First-principles data

With HISS, we obtain for interstitial O2 in a-InGaZnO with In:Ga:Zn = 2:1:1 (at a site beside a void where it rests at charge 0 as a triplet O2 molecule, with O bonded to In at 2.56 Å, and O bonded to no metal) (remark: a learned potential made the glass; not checked against measurements, and a related check on crystals missed; one site in one model) a charge-state transition level (-2/0) under the CBM of 1.07 eV, a charge-state transition level (-1/0) under the CBM of 1.29 eV and a charge-state transition level (-2/-1) under the CBM of 0.85 eV.
Calculations on a shorted capacitor of polar (Pca21) Hf0.5Zr0.5O2 (001) between Ti-ended TiN(111) electrodes (8 cation planes thick, ordered alloy, rock-salt TiN strained to fit the film, single domain, polarization counted from cubic fluorite, with Ge in place of all the outermost cations at its top interface, polarized toward the top interface) with r2SCAN+rVV10 (remark: the same calculation in HSE06 missed its lab check; an interface reacted) yield an n-type Schottky barrier with polarisation pointing away from the interface of 1.03 eV, an n-type Schottky barrier with polarisation pointing towards the interface of 1.73 eV, a hole barrier height for polarization directed away from the interface of 3.61 eV and a p-type SBH (polarization into the interface) of 2.92 eV.
Calculations on the ligand transfer F* + B(OCH3)3 → OCH3* + BF(OCH3)2, which hands OCH3 to a top Hf atom (originally bonded to 5 F and 3 O) on surface-fluorinated monoclinic HfO2(-111) (F coverage: 18.3 atoms/nm²) (1.31 nm² cell) with r2SCAN+rVV10 (remark: not checked against measurements; the starting site has a lower form; the surface is metastable, as it has a lower form) yield an E_ads before reaction (negative = bound) of -0.98 eV and an overall reaction energy for the lowest-energy surface structure found, separated reactants to separated products of -0.35 eV.
Calculations on the reaction Ti(N(CH3)2)3Cp(g) + 3/2 (CH3)2NNH2(g) → TiN(s) + CpH(g) + 3/2 HN(CH3)2(g) + 3 CH3NCH2(g) + H2(g) + 1/2 NH3(g) with optB88-vdW//rev-vdW-DF2 (remark: this method missed its lab check, putting depositions too far uphill) yield an E_elec(products) − E_elec(reactants) of 0.74 eV, a reaction free energy at 200 °C with each gas at 1 bar of -3.08 eV, a reaction free energy at 300 °C with each gas at 1 bar of -3.76 eV and a reaction free energy at 400 °C with each gas at 1 bar of -4.44 eV.
Calculations on the reaction O(surface) + H2S(g) → S(surface) + H2O(g) on initially bare α-Al2O3(1-102), after replacing 4.1 O per nm² by S (1.22 nm² cell) with RPBE//r2SCAN+rVV10 (remark: not checked against measurements) yield an integral reaction energy at this coverage, averaged from zero coverage of 0.67 eV and a mean energy change of the reaction on going from 1.6 nm⁻² to this coverage of 0.70 eV.
With PBEsol, we obtain for magnesium-doped BeO, hexagonal BN-like polymorph with planarity enforced, 4.17% cation-site doping (stress-free, one quasi-random Be46Mg2O48 cell) (remark: not checked against measurements) an a-axis lattice constant of 2.730 Å and a unit-cell dimension along the c axis of 4.926 Å.
With r2SCAN+rVV10, we obtain for one Ga atom on a free-standing trigonal-prismatic (1H) WSe2 monolayer missing two adjacent Se atoms from its upper face (where it lands from above) a QB(Ga) of 0.16 e, a Ga magnetic moment (Hirshfeld) of 0.15 μ_B, a total magnetization of 1 μ_B and a shortest Ga–W distance d_min of 2.50 Å.
Calculations on TaCl5 on fluorinated m-ZrO2(-111), surface F density 18.0 × 10¹⁴ cm⁻² (coverage 0.75 per nm², intact) with HSE06-D3//r2SCAN+rVV10 (remark: not checked against measurements; the surface is metastable, as it has a lower form; a bond of the surface opens) yield an E_ads (negative for stable adsorption) of -1.22 eV.
With r2SCAN, we obtain for interstitial O in the near-interface region of the Al2O3/GaN(0001) system (0.0 Å into the GaN from interface 2, the N face, (000-1), of GaN against Al2O3, bonded to 3 Ga at charge +2, bonded to 3 Al at charge -2) (remark: one site in one model; includes a wider rearrangement of the stack; the defect moves or rebonds away from this site; not converged with the cell's size; its depth differs with its charge; the same calculation in HSE06 missed its lab check) an effective correlation energy U_eff at charge state 0 of 1.14 eV.
Calculations on an O atom (bonded to 2 Ga and 1 Zn; to 2 Ga without the defect; 3.93 Å from the defect) at an O vacancy with one H 2.5 Å away (charge +1; as H on metal; the missing O was bonded to 3 Ga; the metals nearest to the vacant site are Ga at 1.8 Å, Ga at 2.2 Å, Ga at 2.3 Å, Zn at 2.8 Å and Ga at 3.1 Å) in amorphous In-Ga-Zn-O (In:Ga:Zn = 1:4:1) with HSE06 on r2SCAN geometries (remark: such values missed their lab check; a learned potential made the glass) yield a ¹⁷O quadrupolar coupling constant C_Q of -4.87 MHz.
Calculations on the gas-phase protolysis Ga(CH3)(NH2)2 + NH3 → Ga(NH2)3 + CH4 with ωB97X-D3(BJ) yield an entropy of activation at 298 K and 1 bar (singlet pathway, from separated reactants) of -150.9 J/(mol K) and a zero-point energy correction to the activation enthalpy from separated reactants (singlet pathway) of -4.2 kJ/mol.
With r2SCAN+rVV10 on rev-vdW-DF2 geometries, we obtain for an ordered monolayer of the phosphonic acid C11H26NO3P (R-PO(OH)2 → RPO3H* + H*, R = 11-aminoundecyl, H* on a surface anion) on clean rutile TiO2(110) slab (2.61 molecules per nm², 1 per cell) (remark: not checked against measurements; sensitive to the slab's thickness) a ΔE_rxn per molecule (vs uncoated surface + gas, negative if favourable) of -3.77 eV.
With r2SCAN, we obtain for Fe migration by the vacancy mechanism in Ti5Si3 [P63/mcm] (on Ti's site, paired with a vacancy of Ti) a magnetic moment of Fe in the lowest-energy state of 2.26 μ_B, a ΔV_rel (ground state) of -12.9 Å³, a d_min(Fe-Si) in the lowest-energy configuration of 2.54 Å and a d_min(Fe-Ti) in the lowest-energy configuration of 2.55 Å.
Calculations on the gas-phase reaction SbH2Et → SbH3 + C2H4 with PBE0-D3(BJ) (remark: not checked against measurements) yield a one-step activation enthalpy at 298 K of 236.2 kJ/mol and a single-step entropy of activation, ΔS‡, at 298 K and 1 bar of 3 J/(mol K).
With HSE06 on r2SCAN geometries, we obtain for a Zn atom (bonded to 4 O; 3.62 Å from the defect) at interstitial H (charge -1; as a hydroxyl; nearest metals Zn at 2.6 Å, Zn at 2.7 Å, Zn at 2.9 Å, Ga at 3.0 Å and In at 3.2 Å) in amorphous In-Ga-Zn-O (In:Ga:Zn = 1:3:6) (remark: such values missed their lab check; a learned potential made the glass; it may ionize in a larger cell; metals trap two of the electrons, and in HSE06 such forms are almost never as stable as charge +1) a ⁶⁷Zn quadrupolar coupling constant C_Q of 11.1 MHz.
With r2SCAN, we obtain for a freestanding (112) thin film (t = 1.43 nm) of diplatinum silicide [I4/mmm] (7 atomic layers, 300 K, current along [11-1]) (remark: not checked against measurements) a G_ball/W of 10.7 G₀/nm, an area-specific ballistic conductance G_bal/A of 0.583 ×10¹⁵ S/m², a ratio of ballistic conductance per cross-sectional area to that of the bulk of 0.725 and a relative conductivity σ/σ_bulk (constant-τ approximation, same τ for both) of 0.555.
Calculations on a surface F atom (bonded to Si, and to Al of the adsorbate; level with the adsorbate-free surface's top heavy atom) beside intact adsorbed AlMe2(OiPr) on Si(100)-(2×1), with one F on each dimer atom (coverage 0.85 per nm²) with HSE06 ΔSCF on r2SCAN+rVV10 geometries (remark: its lab check passed, but had no case like this; at best metastable, as a reacted form is lower) yield an EB(F 1s) (adsorbate-free surface E_vac = 0, calibrated to one experimental line) of 693.14 eV.
With rev-vdW-DF2, we obtain for the band of the rock of CH2 bonded to C and three Mo (one mode per cell) at the reacting site before the step Et* + H* → C2H6 (earlier: C2H6 dissociates at a bond to H) on bare molybdenum (110) substrate (1.1 nm² cell) (remark: such values missed their lab check in r2SCAN+rVV10) a harmonic frequency of 630 1/cm.
With LC-ωPBE-D3(BJ)/SMD//B3LYP-D4, we obtain for aqueous-phase scission of the tin–oxygen bond in SnF3-OSn(OH)3 (a molecular model for SnO2) by H3PO4 (3 further explicit waters, etchant at 1 mol/L, a path on which the metal first binds the new group) (remark: this method missed its lab check; includes the metal's uptake of water; the metal may hold too few waters; forms with a further bridge, which can be much lower, were left out) a free energy of the pre-reaction complex with respect to the isolated reactants at 25 °C of -141.5 kJ/mol, a Gibbs energy with respect to the infinitely separated reactants of the intermediate with the bond intact and a new group other than water coordinated to the metal at 25 °C of -182.7 kJ/mol and a Gibbs free energy change from the separated reactants to the product complex at 25 °C of -150.2 kJ/mol.
With LAK on r2SCAN geometries, we obtain for an O atom (bonded to 2 Ga and 1 Zn; 3.78 Å from the defect) at interstitial H (charge +1; as a hydroxyl; nearest metals Zn at 2.3 Å, Zn at 2.4 Å, Zn at 2.4 Å, Zn at 2.6 Å and Ga at 3.6 Å) in amorphous GaZnO_x (Ga/Zn = 1/1) (remark: such values missed their lab check; a learned potential made the glass) a ¹⁷O quadrupolar coupling constant C_Q of -5.31 MHz.
With HSE06-D3(BJ)//r2SCAN+rVV10 with a CCSD(T) cluster correction, we obtain for the etch step (*O)2SiF2 + ClF3(g) → (*O)SiF3 + *OClF2 (ClF3 breaking the Si-O back bond; once the site has reacted with 1 HF) on (101) surface of α-cristobalite SiO2 with 4.9 fluorine atoms per square nanometer (1.63 nm² cell) (remark: r2SCAN+rVV10 missed its lab check on barriers; a lower path may exist) an E_act (adsorbed reactants → TS) of 1.07 eV, a barrier height relative to the separated reactants of 0.80 eV and a reverse barrier height of 1.02 eV.
With optB86b-vdW on r2SCAN geometries, we obtain for Li hopping between interstitial positions in niobium disilicide [P6_222] (remark: not checked against measurements) a migration energy along [100] of 1.12 eV, a barrier to long-range 3D migration of 1.39 eV and a highest saddle-point energy along the Li diffusion path relative to bulk Li of 3.42 eV.
With LAK on r2SCAN geometries, we obtain for an O atom (bonded to 1 In and 2 Ga; 2.46 Å from the defect) at an O vacancy with one H 3.6 Å away (charge -1; as H on metal; the missing O was bonded to 2 In and 1 Ga; the metals nearest to the vacant site are Zn at 1.5 Å, In at 1.9 Å, Zn at 2.1 Å, Zn at 2.6 Å and Ga at 3.0 Å) in a-InGaZnO4 obtained at a quenching rate of 270 K ps⁻¹ (remark: such values missed their lab check; a learned potential made the glass; metals trap two of the electrons, and in HSE06 such forms are almost never as stable as charge +1; includes a lasting rearrangement of the glass) a ¹⁷O quadrupolar coupling constant C_Q of 4.29 MHz.
Calculations on antipolar orthorhombic Pbca HfO2 with cation fractions of 6.25% silicon and 6.25% tin (stress-free, one quasi-random Hf28Si2Sn2O64 cell) with PBEsol (remark: not checked against measurements) yield a smallest of the three pseudocubic lattice parameters of 4.971 Å, an intermediate pseudocubic lattice parameter of 5.046 Å and a longest pseudocubic lattice parameter of 5.183 Å.
With harmonic transition-state theory on RPBE//rev-vdW-DF2, we obtain for the reaction SiH2I2* → SiHI2* + H* on Ru/Si-terminated CsCl-type RuSi(110) precovered with 14.4 Si per nm² (0.97 nm² cell) (remark: the surface itself rearranges) a log10 of the backward rate constant in site⁻¹ s⁻¹ at 300 °C and unit coverages of 2.8 and a reactive sticking coefficient at 300 °C (log10) of -11.9.
Calculations on the N knock-on in boron nitride [F-43m] (bonded to 4 B, 184-atom cell at 0 K, kicked about 3° off [100], 52° from pointing at a bonded neighbour, on a line that passes 0.2 Å from the N atom 3.6 Å ahead, one trajectory after a recoil of 29.7 eV) with r2SCAN molecular dynamics yield a time of maximum E_pot of 65.5 fs, a PKA displacement magnitude Δr at maximum E_pot of 3.16 Å, a minimum B–B pair separation r_min attained in the simulation box of 2.25 Å, a minimum B–N distance reached in the cell of 1.20 Å and a minimum N–N pair separation r_min attained in the simulation box of 1.18 Å.
With LAK on r2SCAN geometries, we obtain for an O atom (bonded to 3 In and 1 Zn; 2.51 Å from the defect) at interstitial H (charge -1; as H on metal; nearest metals Zn at 1.7 Å, In at 2.1 Å, In at 2.2 Å, In at 3.0 Å and In at 3.0 Å) in amorphous In-Zn oxide (In:Zn = 2:1) (remark: such values missed their lab check; a learned potential made the glass; usually not the lowest form at this charge) a ¹⁷O quadrupolar coupling constant C_Q of -1.73 MHz.
With HSE06 on r2SCAN geometries, we obtain for an O atom (bonded to 2 In and 3 Zn; 3.88 Å from the defect) at an O vacancy holding two H (charge 0; as two H on metals; the missing O was bonded to 2 In and 2 Zn; nearest metals Zn at 1.9 Å, In at 2.2 Å, In at 2.5 Å, Zn at 2.7 Å and Zn at 3.6 Å) in amorphous In-Zn oxide (In:Zn = 1:5) (remark: such values missed their lab check; a learned potential made the glass) a ¹⁷O quadrupolar coupling constant C_Q of -1.37 MHz.
Calculations on Br trapped at a vacancy of Si in IrSi [Pnma] with r2SCAN (remark: not checked against measurements; the lowest interstitial has a host atom off its site, which may take a high barrier to reach; the small cell strains the interstitial, raising its energy) yield a log10 of the vacancy-to-host-atom ratio at which half of the bromine is trapped at 100 °C of -71.3, a log10 of the vacancy-to-host-atom ratio at which half of the bromine is trapped at 400 °C of -39.3 and a log10 of the vacancy-to-host-atom ratio at which half of the bromine is trapped at 800 °C of -24.5.
Calculations on a hexagonal wurtzite AlN(0001) slab between the Ti-terminated (111) surfaces of two TiN electrodes shorted together (8 cation planes thick, rock-salt TiN strained to fit the film, abrupt single-domain model, with 1/3 N added for each outermost cation at its top interface, polarized toward the top interface) with TASK on r2SCAN+rVV10 geometries (remark: not checked against measurements) yield a through-thickness electric field in the film (positive along P, negative against it) of 5.8 MV/cm.
Calculations on the attack of water that breaks the Si–Si bond of the SiGe cluster model SiF3-Si(GeH3)3 in the aqueous phase (3 further explicit waters, in pure water, associative path) with PBE0-D3(BJ)/SMD//B3LYP-D4 (remark: this method missed its lab check) yield a free energy of the pre-reaction complex with respect to the isolated reactants at 25 °C of 29.8 kJ/mol, a G_rel of the Si–O bond-forming, H-transfer transition state TS1 (25 °C, zero at separated reactants) of 58.0 kJ/mol, a ΔG(INT1, adduct) at 25 °C relative to separated reactants of 16.4 kJ/mol, a Gibbs free energy ΔG at 25 °C of the second transition state, in which the Si–Si bond breaks, referenced to infinitely separated reactants of 77.9 kJ/mol, a Gibbs free energy change at 25 °C from the separated reactants to the second intermediate, with the bond broken and a new group bonded to the central atom of 69.8 kJ/mol and a Gibbs free energy change from the separated reactants to the product complex at 25 °C of -61.0 kJ/mol.
With LAK on r2SCAN geometries, we obtain for a Ga atom (neighbours O at 1.84, 1.84, 1.84 and 1.92 Å; nearest metal Ga at 3.03 Å; 4.82 Å from the defect) at an O vacancy (charge +1; the missing O was bonded to 2 Ga and 1 Zn; nearest metals Ga at 1.7 Å, Ga at 1.8 Å, Zn at 2.1 Å, Zn at 3.1 Å and Ga at 3.3 Å) in amorphous GaZnO_x (Ga/Zn = 2/1) (remark: a learned potential made the glass; this form is never the stable one in HSE06) a s-projected atomic spin population (PAW sphere) of 0.004 electrons, a np↑ − np↓ within the atomic PAW sphere of 0.002 electrons and an atomic d spin population ρd within the PAW radius of 0.001 electrons.